compound & system & method & remark & Ga 1s XPS binding energy shift (initial-state approximation) referenced to the mean of all Ga sites in the defect-free film [eV] & initial-state Ga 1s core-level binding energy shift relative to the same atom in the defect-free structure [eV] \\
\hline
non-crystalline Ga₂O₃ & Ga atom (bonded to 4 O; 3.74 Å from the defect) at interstitial H (charge -1; as H on metal; nearest metals Ga at 1.6 Å, Ga at 2.5 Å, Ga at 3.0 Å, Ga at 3.2 Å and Ga at 3.3 Å) & r2SCAN meta-GGA & not checked against measurements; a learned potential made the glass; usually not the lowest form at this charge; includes a lasting rearrangement of the glass; without the cell's charged background, about 0.2 eV higher per unit of positive charge; with the core hole its sign may differ & -0.15 & 0.08 \\
amorphous oxide with a metal composition of In:Ga:Zn = 1:1:4 & Ga atom (bonded to 4 O; 3.23 Å from the defect) at interstitial H (charge -1; as a hydroxyl; nearest metals Zn at 2.5 Å, Zn at 2.5 Å, Zn at 2.5 Å, Zn at 2.8 Å and Ga at 3.2 Å) & r2SCAN meta-GGA & not checked against measurements; a learned potential made the glass; it may ionize in a larger cell; metals trap two of the electrons, and in HSE06 such forms are almost never as stable as charge +1; without the cell's charged background, about 0.2 eV higher per unit of positive charge; with the core hole its sign may differ & -0.04 & -0.11 \\
amorphous oxide with a metal composition of In:Ga:Zn = 1:2:1 & Ga atom (bonded to 4 O; to 5 O without the defect; 3.52 Å from the defect) at interstitial H (charge -1; as a hydroxyl; nearest metals In at 2.7 Å, In at 2.9 Å, Ga at 3.1 Å, Ga at 3.2 Å and In at 3.2 Å) & r2SCAN meta-GGA & not checked against measurements; a learned potential made the glass; metals trap two of the electrons, and in HSE06 such forms are almost never as stable as charge +1; includes a lasting rearrangement of the glass; without the cell's charged background, about 0.2 eV higher per unit of positive charge; with the core hole its sign may differ & -0.47 & -0.22 \\
a-Ga-Zn-O (cation ratio Ga:Zn = 1:1) & Ga atom (bonded to 4 O; 3.84 Å from the defect) at an O vacancy holding one H (charge -1; as H on metal; the missing O was bonded to 1 Ga and 2 Zn; nearest metals Zn at 1.5 Å, Zn at 2.1 Å, Ga at 2.7 Å, Ga at 2.9 Å and Ga at 3.4 Å) & r2SCAN meta-GGA & not checked against measurements; a learned potential made the glass; metals trap two of the electrons; without the cell's charged background, about 0.2 eV higher per unit of positive charge; with the core hole its sign may differ & -0.30 & -0.04 \\
a-Ga-Zn-O (cation ratio Ga:Zn = 5:1) & Ga atom (bonded to 5 O; to 6 O without the defect; 2.39 Å from the defect) at interstitial H (charge -1; as a hydroxyl; nearest metals Zn at 2.3 Å, Ga at 2.3 Å, Ga at 2.4 Å, Ga at 2.7 Å and Ga at 3.0 Å) & r2SCAN meta-GGA & not checked against measurements; a learned potential made the glass; metals trap two of the electrons; includes a lasting rearrangement of the glass; without the cell's charged background, about 0.2 eV higher per unit of positive charge; with the core hole its sign may differ & 0.44 & 0.39 \\
amorphous oxide with a metal composition of In:Ga:Zn = 1:4:1 & Ga atom (bonded to 4 O; 3.47 Å from the defect) at an O vacancy (charge +2; the missing O was bonded to 3 Ga; nearest metals Ga at 2.4 Å, Ga at 2.7 Å, Ga at 2.9 Å, Ga at 3.3 Å and Ga at 3.5 Å) & r2SCAN meta-GGA & not checked against measurements; a learned potential made the glass; without the cell's charged background, about 0.2 eV higher per unit of positive charge; with the core hole its sign may differ & 0.40 & 0.22 \\
amorphous oxide with a metal composition of In:Ga:Zn = 1:3:6 & Ga atom (neighbours O at 1.80, 1.80 and 1.83 Å; H at 1.69 Å; nearest metal Ga at 3.04 Å; 1.69 Å from the defect) at an O vacancy holding two H (charge +2; as one H on metal and a hydroxyl; the missing O was bonded to 2 Ga and 1 Zn; nearest metals Ga at 1.8 Å, Ga at 1.9 Å, Zn at 2.6 Å, Zn at 3.2 Å and Ga at 3.4 Å) & r2SCAN meta-GGA & not checked against measurements; a learned potential made the glass; without the cell's charged background, about 0.2 eV higher per unit of positive charge; with the core hole its sign may differ & 0.38 & 0.85 \\
amorphous In-Ga oxide (In:Ga = 1:2) & Ga atom (bonded to 4 O; 2.40 Å from the defect) at interstitial H (charge -1; as a hydroxyl; nearest metals Ga at 2.4 Å, Ga at 2.4 Å, Ga at 2.5 Å, Ga at 2.7 Å and In at 2.9 Å) & r2SCAN meta-GGA & not checked against measurements; a learned potential made the glass; metals trap two of the electrons, and in HSE06 such forms are almost never as stable as charge +1; includes a lasting rearrangement of the glass; without the cell's charged background, about 0.2 eV higher per unit of positive charge; with the core hole its sign may differ & 0.68 & 0.31 \\
amorphous Ga-Zn oxide (Ga:Zn = 2:1) & Ga atom (bonded to 4 O; 2.84 Å from the defect) at an O vacancy (charge +2; the missing O was bonded to 3 Ga; nearest metals Ga at 2.1 Å, Ga at 2.1 Å, Ga at 2.6 Å, Ga at 2.8 Å and Zn at 2.9 Å) & r2SCAN meta-GGA & not checked against measurements; a learned potential made the glass; without the cell's charged background, about 0.2 eV higher per unit of positive charge; with the core hole its sign may differ & -0.09 & 0.01 \\
amorphous InGaZnO4 & Ga atom (bonded to 4 O and 1 H; to 4 O without the defect; 1.83 Å from the defect) at an O vacancy holding one H (charge -1; as H on metal; the missing O was bonded to 2 Ga and 1 Zn; nearest metals Ga at 1.4 Å, Zn at 1.9 Å, Ga at 2.3 Å, Ga at 3.0 Å and Zn at 3.4 Å) & r2SCAN meta-GGA & not checked against measurements; a learned potential made the glass; it may ionize in a larger cell; metals trap two of the electrons, and in HSE06 such forms are almost never as stable as charge +1; without the cell's charged background, about 0.2 eV higher per unit of positive charge; with the core hole its sign may differ & -0.18 & -0.16 \\
amorphous oxide with a metal composition of In:Ga:Zn = 3:2:1 & Ga atom (bonded to 4 O; 2.79 Å from the defect) at interstitial H (charge -1; as a hydroxyl; nearest metals Ga at 2.4 Å, In at 2.7 Å, Ga at 2.8 Å, Ga at 3.0 Å and Ga at 3.0 Å) & r2SCAN meta-GGA & not checked against measurements; a learned potential made the glass; metals trap two of the electrons, and in HSE06 such forms are almost never as stable as charge +1; without the cell's charged background, about 0.2 eV higher per unit of positive charge; with the core hole its sign may differ & 0.27 & 0.14 \\
amorphous Ga-Zn oxide (Ga:Zn = 1:2) & Ga atom (neighbours O at 1.87, 1.89, 1.95 and 2.12 Å; H at 1.73 Å; nearest metal Zn at 2.69 Å; 1.73 Å from the defect) at an O vacancy holding one H (charge +1; as H on metal; the missing O was bonded to 2 Ga and 1 Zn; nearest metals Zn at 1.9 Å, Ga at 2.0 Å, Ga at 2.4 Å, Zn at 3.2 Å and Ga at 3.3 Å) & r2SCAN meta-GGA & not checked against measurements; a learned potential made the glass; without the cell's charged background, about 0.2 eV higher per unit of positive charge; with the core hole its sign may differ & 0.66 & 0.46 \\
amorphous oxide with a metal composition of In:Ga:Zn = 2:3:1 & Ga atom (bonded to 5 O; 3.98 Å from the defect) at an O vacancy (charge +2; the missing O was bonded to 1 In, 1 Ga and 1 Zn; nearest metals Zn at 2.3 Å, In at 2.4 Å, Ga at 2.6 Å, In at 3.0 Å and In at 3.2 Å) & r2SCAN meta-GGA & not checked against measurements; a learned potential made the glass; includes a lasting rearrangement of the glass; without the cell's charged background, about 0.2 eV higher per unit of positive charge; with the core hole its sign may differ & 0.60 & 0.20 \\
amorphous oxide with a metal composition of In:Ga:Zn = 1:3:2 & Ga atom (with a share of the trapped electrons; neighbours O at 1.88, 1.91, 2.03 and 2.16 Å; nearest metal Ga at 2.44 Å; 1.58 Å from the defect) at an O vacancy (charge 0; the missing O was bonded to 1 In and 2 Ga; nearest metals Ga at 1.6 Å, Ga at 1.8 Å, In at 2.5 Å, Ga at 3.0 Å and Zn at 3.2 Å) & r2SCAN meta-GGA & not checked against measurements; a learned potential made the glass; with the core hole its sign may differ & 0.15 & 0.21 \\
amorphous oxide with a metal composition of In:Ga:Zn = 5:1:6 & Ga atom (bonded to 4 O; 3.88 Å from the defect) at an O vacancy with one H 2.7 Å away (charge -1; as H on metal; the missing O was bonded to 2 In and 2 Zn; the metals nearest to the vacant site are In at 1.7 Å, Zn at 1.9 Å, In at 2.0 Å, Zn at 2.7 Å and Ga at 3.6 Å) & r2SCAN meta-GGA & not checked against measurements; a learned potential made the glass; it may ionize in a larger cell; metals trap two of the electrons, and in HSE06 such forms are almost never as stable as charge +1; without the cell's charged background, about 0.2 eV higher per unit of positive charge; with the core hole its sign may differ & 0.10 & 0.13 \\
a-In-Ga-O (cation ratio In:Ga = 1:1) & Ga atom (bonded to 4 O; 2.80 Å from the defect) at an O vacancy (charge +2; the missing O was bonded to 1 In and 2 Ga; nearest metals In at 2.2 Å, Ga at 2.4 Å, Ga at 2.8 Å, In at 2.9 Å and In at 3.4 Å) & r2SCAN meta-GGA & not checked against measurements; a learned potential made the glass; includes a lasting rearrangement of the glass; without the cell's charged background, about 0.2 eV higher per unit of positive charge; with the core hole its sign may differ & -0.16 & -0.01 \\
a-In-Ga-O (cation ratio In:Ga = 2:1) & Ga atom (with a share of the trapped electrons; neighbours O at 1.90, 1.91 and 1.92 Å; nearest metal Ga at 2.55 Å; 1.57 Å from the defect) at an O vacancy (charge 0; the missing O was bonded to 2 In and 2 Ga; nearest metals Ga at 1.6 Å, Ga at 1.7 Å, In at 2.6 Å, In at 2.8 Å and Ga at 3.4 Å) & r2SCAN meta-GGA & not checked against measurements; a learned potential made the glass; includes a lasting rearrangement of the glass; with the core hole its sign may differ & 0.48 & 0.20 \\
a-In-Ga-O (cation ratio In:Ga = 1:5) & Ga atom (bonded to 4 O; 3.21 Å from the defect) at interstitial H (charge -1; as a hydroxyl; nearest metals Ga at 2.5 Å, Ga at 2.6 Å, Ga at 2.8 Å, Ga at 3.0 Å and Ga at 3.2 Å) & r2SCAN meta-GGA & not checked against measurements; a learned potential made the glass; metals trap two of the electrons, and in HSE06 such forms are almost never as stable as charge +1; includes a lasting rearrangement of the glass; without the cell's charged background, about 0.2 eV higher per unit of positive charge; with the core hole its sign may differ & -0.12 & 0.32 \\
amorphous oxide with a metal composition of In:Ga:Zn = 1:1:2 & Ga atom (with a share of the trapped electrons; neighbours O at 1.87, 1.91 and 1.94 Å; nearest metal Zn at 2.46 Å; 1.51 Å from the defect) at an O vacancy with one H 2.1 Å away (charge -1; as H on metal; the missing O was bonded to 1 Ga and 3 Zn; the metals nearest to the vacant site are Ga at 1.5 Å, Zn at 1.7 Å, Zn at 1.8 Å, Zn at 2.0 Å and Zn at 3.3 Å) & r2SCAN meta-GGA & not checked against measurements; a learned potential made the glass; it may ionize in a larger cell; metals trap two of the electrons, and in HSE06 such forms are almost never as stable as charge +1; without the cell's charged background, about 0.2 eV higher per unit of positive charge; with the core hole its sign may differ & -0.04 & 0.12 \\
amorphous oxide with a metal composition of In:Ga:Zn = 5:1:3 & Ga atom (bonded to 4 O; 2.71 Å from the defect) at interstitial H (charge -1; as a hydroxyl; nearest metals Zn at 2.6 Å, In at 2.6 Å, Ga at 2.6 Å, Zn at 2.6 Å and Ga at 2.7 Å) & r2SCAN meta-GGA & not checked against measurements; a learned potential made the glass; it may ionize in a larger cell; metals trap two of the electrons, and in HSE06 such forms are almost never as stable as charge +1; includes a lasting rearrangement of the glass; without the cell's charged background, about 0.2 eV higher per unit of positive charge; with the core hole its sign may differ & 0.08 & -0.03 \\
amorphous oxide with a metal composition of In:Ga:Zn = 2:1:2 & Ga atom (bonded to 4 O; 3.15 Å from the defect) at interstitial H (charge -1; as a hydroxyl; nearest metals Zn at 2.4 Å, In at 2.5 Å, Zn at 2.6 Å, Zn at 3.0 Å and In at 3.0 Å) & r2SCAN meta-GGA & not checked against measurements; a learned potential made the glass; it may ionize in a larger cell; metals trap two of the electrons, and in HSE06 such forms are almost never as stable as charge +1; includes a lasting rearrangement of the glass; without the cell's charged background, about 0.2 eV higher per unit of positive charge; with the core hole its sign may differ & 0.10 & 0.04 \\